Relaxed structures from a DFT study of these cases:
- C on O's site with added H near the interface of amorphous HfO2 on amorphous InGaZn4O7
- C on O's site near the interface of amorphous HfO2 on amorphous InGaZn4O7

They can include metastable forms and reference structures, such as a clean host or a free molecule. Learned potentials proposed many of the starting structures, and made any amorphous part.

A periodic cell (CGa11HHf40In11O156Zn44, charge +2, net moment 1 μB), relaxed in r2SCAN:
264
Lattice="11 0 0 0 11 0 0 0 26.5684" pbc="T T T"
O 4.394 8.629 0.168
O 10.957 7.128 0.536
O 2.973 6.487 0.66
O 9.741 9.512 0.832
In 1.487 2.512 0.86
O 6.788 8.988 0.923
Zn 7.366 7.136 1.121
Zn 0.197 10.781 1.056
O 6.207 5.576 1.293
Zn 5.938 1.82 1.425
O 5.191 0.011 1.507
O 1.307 4.479 1.496
Zn 2.882 8.379 1.479
O 1.883 9.974 1.557
In 8.021 10.531 1.566
O 10.89 1.576 2.015
Zn 4.465 6.04 1.963
Zn 3.358 0.084 2.164
Zn 10.211 7.96 2.166
O 7.838 1.471 2.274
O 2.662 1.883 2.482
O 5.435 3.283 2.548
Zn 5.568 9.182 2.537
Ga 9.335 2.391 2.747
O 8.943 4.157 2.666
Zn 6.969 4.401 2.67
O 8.467 7.303 2.778
O 4.282 7.823 2.88
Zn 1.525 5.206 3.229
O 3.503 5.45 3.613
O 0.165 6.543 3.638
O 7.095 10.002 3.573
Zn 1.024 1.886 3.713
In 3.781 3.247 3.722
O 10.323 9.207 3.877
O 4.083 10.605 3.996
In 9.094 5.754 4.101
Zn 5.871 0.297 4.39
Zn 8.268 8.745 4.447
O 10.008 1.919 4.486
O 1.771 3.552 4.456
O 7.13 4.964 4.581
Ga 3.681 7.088 4.599
O 2.246 8.394 4.595
Zn 10.216 10.981 4.649
Ga 0.458 7.991 4.749
O 5.09 2.108 5.006
O 1.338 0.349 5.087
Ga 2.807 10.081 5.138
Zn 6.409 3.439 5.436
O 8.322 7.257 5.679
O 5.092 7.483 5.727
Zn 1.094 4.707 5.915
O 10.104 5.018 5.86
Zn 6.566 6.235 6.038
O 8.963 10.451 6.034
Zn 9.604 3.126 6.053
O 2.431 6.12 6.222
O 6.13 10.938 6.425
Ga 1.235 1.389 6.639
O 0.135 7.97 6.562
Zn 4.731 1.356 6.737
O 7.812 2.544 6.665
O 5.433 4.624 6.823
Zn 5.446 9.086 6.753
Ga 7.819 0.643 6.891
O 0.453 3 6.929
O 3.394 9.622 6.854
In 9.519 6.604 7.316
Zn 10.223 9.607 7.287
O 2.909 1.242 7.423
Zn 3.763 5.323 7.431
Zn 2.073 7.655 7.472
O 0.321 0.201 7.743
O 7.683 5.653 8.047
O 5.294 2.169 8.405
In 6.633 3.793 8.388
O 6.437 8.498 8.419
Ga 2.672 10.538 8.412
O 8.344 0.474 8.623
Zn 0.618 3.9 8.716
O 2.592 4.174 8.795
O 10.708 5.615 8.776
O 3.555 6.883 8.796
O 9.548 8.448 8.793
O 1.696 9.012 8.827
Zn 3.281 2.407 9.163
Zn 4.606 8.419 9.389
Ga 0.194 0.911 9.455
In 7.917 9.601 9.561
O 4.186 10.304 9.565
Zn 5.501 0.816 9.694
In 6.759 6.595 9.659
O 10.627 2.588 9.797
O 2.013 0.787 9.861
O 5.374 4.948 10.024
In 0.218 8.977 10.218
Zn 8.305 1.551 10.316
O 7.379 3.259 10.396
In 3.316 5.485 10.382
Ga 10.229 5.987 10.479
O 10.208 10.746 10.477
O 6.881 0.133 10.731
O 4.19 2.005 10.924
O 5.756 7.9 10.901
O 8.415 6.252 10.977
O 0.361 7.213 11.223
Zn 5.546 3.428 11.316
In 3.349 10.898 11.486
Zn 10.811 2.71 11.746
Zn 8.387 4.351 11.662
O 10.401 4.62 11.746
O 8.296 9.114 11.723
O 2.395 4.363 11.899
O 1.645 9.729 11.925
O 9.105 1.735 12.235
O 3.52 6.717 12.205
Zn 6.572 9.957 12.223
Zn 9.38 10.742 12.247
Zn 1.961 7.881 12.285
Zn 2.739 2.519 12.353
Ga 4.968 7.764 12.602
O 4.716 9.631 12.631
Zn 8.216 7.426 12.693
H 6.132 1.45 12.752
O 0.955 1.801 12.981
O 5.146 3.81 13.214
Zn 0.167 5.614 13.24
O 3.632 0.913 13.379
Zn 3.258 5.022 13.547
O 6.396 6.954 13.469
O 8.167 4.238 13.597
C 6.725 1.329 13.678
Zn 1.068 10.822 13.657
O 7.186 0.061 13.788
O 10.212 10.011 13.827
Ga 8.359 2.411 13.903
O 1.264 7.103 13.881
Zn 6.391 5.026 14.013
O 9.492 6.712 14.008
O 2.811 3.129 14.441
Zn 10.671 8.21 14.497
Zn 4.018 10.249 14.552
Hf 4.639 2.252 14.708
O 10.795 4.29 14.72
O 4.4 8.157 14.731
O 2.124 9.642 14.907
Hf 0.924 2.619 14.972
O 7.8 8.766 15.139
O 9.461 1.687 15.218
Hf 8.781 10.441 15.329
O 3.049 5.687 15.384
Hf 9.166 5.266 15.464
Hf 2.495 7.639 15.51
O 0.931 0.769 15.588
Hf 6.178 7.695 15.622
O 7.147 5.879 15.711
O 4.741 0.624 15.958
O 5.002 3.717 16.057
O 8.093 3.736 16.257
O 0.612 7.772 16.263
O 7.509 0.515 16.49
O 10.12 9.704 16.585
O 1.67 3.29 16.789
Hf 1.27 10.291 16.915
Hf 3.259 4.58 17.096
O 5.168 6.524 17.11
O 5.807 9.046 17.074
O 2.821 8.804 17.241
Hf 8.673 2.061 17.28
O 9.676 6.037 17.265
Hf 6.478 4.68 17.435
Hf 5.816 0.019 17.647
Hf 10.359 7.878 17.798
O 1.96 0.723 18.058
O 10.134 3.455 18.142
O 10.182 0.942 18.166
O 2.792 6.192 18.227
Hf 4.285 7.893 18.348
O 7.24 2.933 18.42
Hf 0.858 2.294 18.509
O 4.765 4.238 18.487
O 0.335 9.507 18.74
O 7.509 5.785 18.789
O 8.71 8.633 18.785
O 7.507 0.312 18.938
O 4.673 9.888 18.98
O 5.093 1.479 19.206
O 2.257 3.785 19.203
Hf 9.312 4.967 19.273
O 0.394 7.043 19.386
Hf 9.369 10.572 19.54
O 5.632 7.46 19.848
Hf 4.145 3.22 20.105
Hf 1.827 5.646 20.084
Hf 7.636 7.739 20.272
Hf 7.159 1.95 20.356
O 2.895 7.615 20.423
O 0.607 2.018 20.521
O 8.532 3.649 20.537
Hf 1.131 8.818 20.47
O 2.397 10.372 20.539
Hf 4.346 10.987 20.565
O 10.895 4.726 20.671
O 8.993 1.143 20.763
O 8.973 6.439 20.87
O 5.852 3.399 21.116
O 10.88 10.381 21.081
O 3.318 1.682 21.201
O 3.537 5.002 21.151
O 8.405 9.494 21.191
O 6.163 0.49 21.43
Hf 10 2.71 21.611
Hf 4.7 7.424 21.689
Hf 1.568 0.734 21.844
O 4.662 9.476 21.934
O 10.932 8.007 22.082
O 6.704 8.034 22.169
O 1.405 6.004 22.252
Hf 10.195 5.92 22.444
O 5.73 5.892 22.62
O 7.813 2.481 22.674
Hf 9.846 9.853 22.832
Hf 6.507 10.069 22.809
O 10.828 1.202 22.943
O 1.752 3.335 22.997
Hf 6.55 4.077 22.957
O 1.697 9.7 22.95
Hf 2.992 4.75 23.147
O 10.295 3.972 23.187
O 3.525 7.255 23.334
O 8.262 5.511 23.381
Hf 1.492 7.712 23.518
O 8.26 10.893 23.529
O 4.629 3.51 23.633
O 2.343 1.026 23.77
O 8.797 8.289 23.786
Hf 7.092 7.075 24.094
O 5.713 0.566 24.221
Hf 0.562 2.499 24.5
O 10.911 6.709 24.463
O 5.981 8.858 24.531
Hf 7.769 1.524 24.661
O 10.818 9.629 24.674
Hf 4.062 1.914 24.859
Zn 9.156 4.165 24.905
O 2.424 5.721 24.859
O 7.212 3.608 24.952
Hf 1.854 10.451 24.976
O 9.556 2.107 25.093
O 5.576 6.106 25.233
O 2.17 8.443 25.294
Hf 3.915 7.194 25.479
O 2.417 2.921 25.613
Hf 9.832 8.104 25.644
O 10.995 4.114 25.746
O 3.656 0.046 25.76
O 8.179 6.991 25.898
O 0.825 0.875 26.035
Hf 5.549 10.194 26.099
O 7.301 0.377 26.293
O 5.165 2.6 26.346
Zn 5.933 4.418 26.262
Hf 1.104 5.644 26.44

A periodic cell (CGa11HHf40In11O156Zn44, charge +2, net moment 1 μB), relaxed in r2SCAN:
264
Lattice="11 0 0 0 11 0 0 0 26.5684" pbc="T T T"
O 4.388 8.631 0.174
O 10.957 7.101 0.528
O 2.974 6.473 0.659
O 9.751 9.475 0.847
In 1.445 2.506 0.86
O 6.776 8.968 0.926
Zn 7.333 7.112 1.096
Zn 0.207 10.752 1.056
O 6.206 5.541 1.285
Zn 5.929 1.831 1.418
O 5.218 0.018 1.461
O 1.312 4.471 1.508
Zn 2.877 8.348 1.488
In 8.02 10.513 1.532
O 1.879 9.942 1.588
O 10.87 1.54 2.014
Zn 4.451 5.978 1.951
Zn 3.372 0.092 2.065
O 7.81 1.448 2.237
Zn 10.208 7.902 2.161
O 2.63 1.846 2.472
O 5.39 3.285 2.532
Zn 5.538 9.198 2.524
O 8.932 4.115 2.637
Ga 9.312 2.348 2.739
Zn 6.949 4.371 2.683
O 8.463 7.215 2.751
O 4.3 7.779 2.854
Zn 1.504 5.175 3.255
O 3.481 5.414 3.612
O 0.139 6.531 3.628
O 7.136 9.973 3.57
Zn 0.992 1.797 3.73
In 3.751 3.202 3.72
O 4.133 10.549 3.875
O 10.246 9.192 3.972
In 9.108 5.662 4.104
Zn 8.189 8.546 4.288
Zn 5.903 0.273 4.371
O 1.733 3.486 4.447
O 9.947 1.859 4.484
O 7.152 4.873 4.603
Ga 3.715 7.058 4.557
O 2.244 8.336 4.579
Ga 0.443 7.969 4.754
Zn 10.084 10.938 4.759
O 5.095 2.055 4.986
Ga 2.825 10.054 4.997
O 1.364 0.324 5.158
Zn 6.394 3.385 5.49
O 8.33 7.196 5.657
O 5.129 7.432 5.67
Zn 1.078 4.595 5.934
O 10.102 4.934 5.871
Zn 9.614 3.035 6.08
Zn 6.574 6.173 6.062
O 2.425 5.955 6.26
O 6.207 10.896 6.396
O 9.247 10.731 6.507
O 0.163 7.888 6.568
Zn 4.726 1.29 6.707
Ga 1.322 1.355 6.725
Zn 5.502 9.024 6.695
O 3.567 9.711 6.659
O 7.849 2.514 6.819
O 5.454 4.595 6.838
O 0.446 2.911 6.997
Ga 7.771 0.644 7.066
In 9.522 6.533 7.312
Zn 10.494 9.56 7.4
Zn 3.755 5.159 7.494
Zn 2.004 7.346 7.531
O 2.977 1.227 7.555
O 0.75 0.092 8.027
O 7.666 5.665 8.071
Ga 2.75 10.371 8.175
O 5.339 2.17 8.32
In 6.673 3.778 8.409
O 6.387 8.414 8.397
O 1.848 8.834 8.728
Zn 0.659 3.86 8.779
O 10.736 5.577 8.803
O 3.612 6.751 8.813
O 9.678 8.349 8.782
O 2.63 4.098 8.898
O 7.644 0.396 8.985
Zn 3.522 2.396 9.262
Zn 5.714 0.628 9.45
Zn 4.535 8.369 9.395
O 4.164 10.29 9.446
In 7.969 9.325 9.456
Ga 0.515 0.91 9.726
In 6.649 6.502 9.709
O 10.541 2.47 9.783
Zn 8.644 1.779 10.042
O 5.364 4.811 10.153
In 0.399 8.911 10.177
O 2.136 1.397 10.441
O 7.529 3.327 10.379
O 10.3 10.686 10.368
In 3.343 5.49 10.49
Ga 10.195 6.047 10.481
O 4.818 1.583 10.873
O 5.63 7.821 10.914
O 8.383 6.386 10.972
O 0.359 7.208 11.285
Zn 5.674 3.235 11.355
In 3.488 10.944 11.445
O 8.094 9.305 11.513
O 10.302 4.612 11.698
O 1.7 9.788 11.691
Zn 10.671 2.751 11.793
Zn 8.27 4.527 11.776
O 2.42 4.344 11.95
O 9.037 1.526 12.017
Zn 9.51 10.544 12.169
Zn 2.409 2.484 12.304
O 3.429 6.81 12.282
Zn 1.906 8.054 12.54
H 7.199 2.2 12.634
O 4.814 9.74 12.604
Zn 6.671 10.096 12.613
Zn 8.069 7.566 12.693
Ga 4.93 7.812 12.674
C 8.081 1.725 13.079
O 0.683 1.839 13.115
O 3.437 1.046 13.301
O 5.34 3.421 13.289
Zn 10.983 5.57 13.254
O 7.719 0.474 13.538
O 6.289 6.829 13.484
Zn 2.751 5.289 13.642
O 8.052 4.546 13.678
Zn 1.018 10.836 13.688
O 9.51 6.79 13.819
O 10.153 10.003 13.881
Zn 6.168 4.97 14.037
O 1.274 6.859 13.984
O 7.397 9.018 14.133
O 2.222 9.371 14.305
Zn 10.666 8.224 14.444
Ga 8.722 2.948 14.532
O 2.615 3.322 14.483
Zn 4.007 10.286 14.477
Hf 4.341 2.369 14.666
O 10.487 4.218 14.689
O 4.499 8.278 14.761
Hf 0.749 2.582 15.106
Hf 8.383 10.367 15.332
O 1.234 0.649 15.543
Hf 8.946 5.658 15.501
O 3.097 5.819 15.532
O 9.862 1.822 15.614
Hf 2.55 7.795 15.556
Hf 6.366 7.801 15.577
O 4.724 0.646 15.775
O 6.858 5.77 15.799
O 8.558 7.637 16.084
O 7.47 1.026 16.189
O 4.872 3.683 16.164
O 8.2 3.752 16.237
O 0.576 8.182 16.218
O 6.735 9.615 16.526
O 9.817 9.953 16.645
O 1.581 3.309 16.849
Hf 3.183 4.58 17.115
O 5.127 7.206 17.119
Hf 1.011 10.426 17.115
O 2.716 8.992 17.24
O 9.916 5.878 17.327
Hf 5.943 0.249 17.404
Hf 8.832 2.026 17.422
Hf 6.5 4.602 17.523
Hf 10.013 7.932 17.517
O 2.036 0.749 18.159
O 10.437 0.865 18.196
O 2.752 6.23 18.248
O 7.303 3.019 18.45
O 10.145 3.377 18.377
O 4.765 4.427 18.535
Hf 4.037 7.947 18.499
Hf 0.932 2.314 18.619
O 7.71 0.514 18.683
O 0.111 9.391 18.749
O 4.891 9.909 18.653
O 7.564 5.828 18.76
O 8.58 8.643 18.811
O 5.139 1.568 19.092
O 2.306 3.816 19.22
Hf 9.429 5.074 19.294
O 0.319 6.951 19.45
Hf 9.366 10.512 19.524
O 5.556 7.466 19.858
Hf 4.175 3.247 20.105
Hf 1.797 5.656 20.122
Hf 7.209 2.02 20.35
Hf 7.587 7.706 20.271
Hf 4.36 10.963 20.31
Hf 1.022 8.73 20.432
O 2.415 10.258 20.422
O 2.837 7.589 20.453
O 0.69 2.013 20.601
O 8.554 3.722 20.6
O 9.032 1.167 20.701
O 10.922 4.68 20.752
O 8.958 6.45 20.922
O 3.366 1.608 21.099
O 5.869 3.421 21.114
O 10.907 10.368 21.072
O 6.177 0.453 21.238
O 3.557 5.011 21.178
O 8.433 9.493 21.159
Hf 10.041 2.719 21.59
Hf 4.697 7.427 21.705
Hf 1.626 0.63 21.818
O 4.646 9.509 21.78
O 10.919 8.01 22.107
O 6.685 8.087 22.163
O 1.408 6.01 22.281
Hf 10.185 5.901 22.481
O 7.77 2.437 22.647
O 5.773 5.918 22.612
Hf 6.423 10.131 22.749
Hf 9.826 9.861 22.817
O 10.867 1.154 22.933
O 1.753 9.691 22.943
O 1.78 3.349 23.022
Hf 6.591 4.091 22.957
O 10.295 3.935 23.215
Hf 3.011 4.764 23.16
O 3.524 7.267 23.345
O 8.271 5.506 23.414
Hf 1.486 7.718 23.525
O 8.216 10.877 23.473
O 4.658 3.53 23.635
O 2.368 1.02 23.744
O 8.804 8.284 23.784
Hf 7.093 7.103 24.079
O 5.688 0.569 24.152
Hf 0.578 2.468 24.475
O 10.909 6.686 24.471
O 5.925 8.856 24.492
Hf 7.771 1.505 24.632
O 10.836 9.602 24.645
Hf 4.06 1.927 24.842
O 7.24 3.593 24.941
Zn 9.178 4.127 24.936
O 2.433 5.722 24.872
Hf 1.868 10.446 24.96
O 9.561 2.061 25.066
O 5.583 6.108 25.226
O 2.171 8.443 25.304
Hf 3.921 7.195 25.482
O 2.424 2.896 25.625
Hf 9.838 8.092 25.635
O 3.664 0.05 25.751
O 0.008 4.066 25.77
O 8.17 7.01 25.891
O 0.831 0.849 26.029
Hf 5.546 10.178 26.075
O 7.318 0.314 26.228
Zn 5.948 4.41 26.238
O 5.2 2.582 26.315
Hf 1.11 5.622 26.443

A periodic cell (CGa11HHf40In11O156Zn44, charge +1), relaxed in r2SCAN:
264
Lattice="11 0 0 0 11 0 0 0 26.5684" pbc="T T T"
O 4.402 8.577 0.129
O 10.946 7.09 0.549
O 2.953 6.441 0.667
In 1.493 2.489 0.843
O 6.772 8.934 0.925
O 9.724 9.467 0.88
Zn 7.344 7.076 1.111
Zn 0.153 10.767 1.053
O 6.181 5.514 1.305
Zn 5.896 1.762 1.443
O 1.89 9.948 1.38
O 1.283 4.447 1.476
Zn 2.876 8.337 1.46
O 5.178 10.946 1.509
In 7.989 10.48 1.583
O 10.869 1.547 2.016
Zn 4.437 5.979 1.98
Zn 3.333 0.027 2.143
Zn 10.168 7.898 2.184
O 7.808 1.421 2.269
O 2.637 1.824 2.47
Zn 5.536 9.116 2.52
O 5.394 3.216 2.579
O 8.903 4.098 2.66
Zn 6.927 4.33 2.693
Ga 9.304 2.334 2.759
O 8.425 7.224 2.78
O 4.237 7.769 2.875
Zn 1.477 5.151 3.22
O 3.458 5.382 3.606
O 7.05 9.937 3.582
Zn 0.986 1.804 3.71
In 3.74 3.175 3.75
O 0.116 6.488 3.652
O 10.248 9.153 3.925
O 3.988 10.546 4
In 9.051 5.672 4.114
Zn 5.782 0.184 4.422
O 1.719 3.49 4.428
Zn 8.197 8.645 4.429
O 9.948 1.849 4.503
O 7.099 4.843 4.619
Ga 3.604 7.008 4.613
O 2.186 8.336 4.555
Zn 10.116 10.919 4.732
Ga 0.403 7.936 4.775
O 5.037 2.025 5.049
O 1.278 0.276 5.084
Ga 2.739 10.004 5.17
Zn 6.38 3.326 5.48
O 8.274 7.17 5.662
O 5.041 7.355 5.714
Zn 1.045 4.656 5.894
O 10.048 4.925 5.859
Zn 9.565 3.025 6.102
Zn 6.525 6.119 6.076
O 8.885 10.396 6.138
O 2.376 6.069 6.208
O 5.988 10.793 6.416
Ga 1.209 1.318 6.639
O 0.101 7.927 6.588
Zn 4.697 1.284 6.802
O 7.774 2.385 6.759
Zn 5.309 8.921 6.834
O 0.468 2.957 6.912
O 5.381 4.477 6.878
O 3.255 9.46 6.9
Ga 7.656 0.466 6.981
In 9.47 6.552 7.306
O 2.872 1.106 7.419
Zn 3.732 5.294 7.409
Zn 10.17 9.541 7.367
Zn 2.006 7.648 7.55
O 0.155 0.236 7.708
O 7.652 5.516 7.982
In 6.623 3.64 8.42
O 6.271 8.316 8.436
O 5.26 2.011 8.533
Ga 2.665 10.427 8.499
Zn 0.689 3.898 8.677
O 10.746 5.598 8.699
O 3.539 6.859 8.724
O 7.646 0.239 8.803
O 9.37 8.379 8.764
O 2.64 4.136 8.86
O 1.499 9.029 8.93
Zn 3.323 2.342 9.191
Ga 0.247 0.925 9.421
In 6.747 6.485 9.599
O 4.204 10.233 9.645
Zn 5.742 0.553 9.715
Zn 4.56 8.3 9.659
O 2.038 0.758 9.84
O 10.718 2.614 9.766
In 7.68 9.36 9.865
O 5.414 4.889 10.103
In 10.89 8.952 10.296
O 7.423 3.1 10.401
In 3.369 5.536 10.374
Ga 10.259 5.93 10.406
O 10.07 10.92 10.363
Zn 8.308 1.343 10.456
O 8.433 6.11 10.876
O 4.059 2.069 11.027
O 6.267 8.055 10.962
O 6.919 0.083 11.239
O 0.429 7.135 11.166
Zn 5.602 3.26 11.336
O 3.739 7.38 11.526
O 8.977 8.898 11.532
In 3.326 10.99 11.537
Zn 8.431 4.256 11.64
Zn 10.842 2.661 11.701
O 10.449 4.564 11.662
O 1.531 9.883 11.99
O 2.551 4.665 12.061
Zn 2.022 8.016 12.097
O 9.209 1.631 12.327
Zn 9.43 10.655 12.254
Zn 2.747 2.712 12.399
Zn 8.183 7.417 12.512
Ga 5.178 8.026 12.567
O 4.77 9.843 12.68
O 0.991 1.926 13.02
Zn 0.183 5.688 13.06
Zn 6.415 10.936 13.143
O 5.434 3.464 13.27
O 6.419 6.855 13.372
O 3.598 0.989 13.468
O 8.284 4.114 13.583
O 1.5 7.083 13.732
Zn 1.101 10.924 13.701
O 9.536 6.724 13.845
Zn 6.449 4.941 13.919
Zn 2.81 5.181 13.853
O 10.165 9.985 13.939
Ga 8.598 2.295 13.965
O 7.17 9.333 14.2
Zn 10.803 8.14 14.301
O 2.792 3.278 14.433
C 7.021 1.28 14.641
Zn 4.051 10.291 14.579
Hf 4.544 2.301 14.741
O 10.97 4.486 14.66
O 4.481 8.118 14.653
O 2.191 9.698 14.879
H 6.663 2.275 14.961
Hf 0.877 2.684 15.044
O 9.81 2.03 15.382
Hf 9.228 5.282 15.369
Hf 8.704 10.049 15.353
Hf 6.431 7.75 15.474
Hf 2.584 7.762 15.464
O 1.1 0.802 15.582
O 2.965 5.783 15.632
O 7.182 5.834 15.573
O 4.649 0.663 16.043
O 7.427 0.668 15.954
O 4.955 3.771 16.134
O 0.611 7.967 16.124
O 8.483 8.191 16.105
O 8.168 3.801 16.305
O 10.162 9.991 16.679
O 1.731 3.296 16.828
O 5.917 9.142 16.917
Hf 1.296 10.304 16.9
O 5.351 6.596 17.016
O 9.813 5.978 17.175
O 2.886 8.786 17.223
Hf 8.821 2.111 17.302
Hf 3.304 4.609 17.25
Hf 6.566 4.731 17.402
Hf 10.146 7.962 17.525
Hf 5.802 0.076 17.592
O 2.016 0.688 18.108
O 10.31 0.994 18.239
O 10.194 3.466 18.174
Hf 4.464 7.91 18.208
O 7.266 2.941 18.358
O 3.004 6.268 18.432
O 7.693 0.402 18.493
Hf 0.939 2.278 18.541
O 4.882 4.296 18.572
O 0.326 9.391 18.668
O 7.642 5.851 18.756
O 8.731 8.66 18.87
O 4.755 9.908 18.902
O 5.154 1.492 19.183
O 2.326 3.829 19.206
Hf 9.511 5.109 19.234
O 0.281 6.858 19.299
Hf 9.427 10.572 19.474
O 5.61 7.454 19.84
Hf 4.185 3.25 20.137
Hf 1.813 5.676 20.153
Hf 7.182 2.029 20.257
Hf 7.657 7.699 20.289
Hf 1.078 8.781 20.414
O 0.639 2.005 20.54
O 8.593 3.687 20.451
Hf 4.365 10.964 20.527
O 2.406 10.31 20.568
O 8.962 1.143 20.66
O 10.928 4.675 20.741
O 2.716 7.559 20.731
O 8.977 6.42 20.946
O 10.871 10.353 21.035
O 5.903 3.388 21.131
O 3.359 1.65 21.176
O 3.561 4.965 21.228
O 8.364 9.523 21.214
O 6.237 0.453 21.292
Hf 9.982 2.719 21.573
Hf 4.7 7.371 21.7
Hf 1.587 0.718 21.857
O 4.708 9.454 21.877
O 10.966 7.957 22.048
O 6.717 7.997 22.156
O 1.397 5.885 22.341
Hf 10.196 5.886 22.508
O 5.789 5.869 22.616
O 7.878 2.491 22.654
Hf 6.603 10.044 22.693
Hf 9.915 9.835 22.847
O 10.817 1.131 22.928
O 1.734 3.182 22.935
Hf 6.577 4.05 22.986
O 1.593 9.7 23.001
O 10.302 3.914 23.199
Hf 2.938 4.615 23.177
O 3.593 7.256 23.386
Hf 1.562 7.678 23.45
O 8.287 5.459 23.457
O 8.304 10.86 23.524
O 4.64 3.464 23.627
O 2.361 0.949 23.793
O 8.865 8.226 23.752
Hf 7.115 7.07 24.094
O 5.748 0.58 24.161
Hf 0.538 2.429 24.493
O 10.967 6.706 24.469
O 6.079 8.876 24.491
Hf 7.768 1.464 24.651
Hf 4.082 1.852 24.843
O 10.768 9.675 24.755
Zn 9.153 4.102 24.915
O 2.455 5.643 24.868
O 7.2 3.539 24.968
Hf 1.849 10.396 25.033
O 9.553 2.058 25.11
O 5.609 6.078 25.238
O 2.149 8.373 25.273
Hf 3.914 7.112 25.49
O 2.416 2.89 25.564
Hf 9.859 8.083 25.646
O 10.999 4.077 25.73
O 3.695 10.993 25.739
O 8.185 7.005 25.904
O 0.828 0.867 26.051
Hf 5.572 10.136 26.065
O 7.303 0.322 26.283
Zn 5.921 4.364 26.266
O 5.136 2.555 26.364
Hf 1.093 5.618 26.418
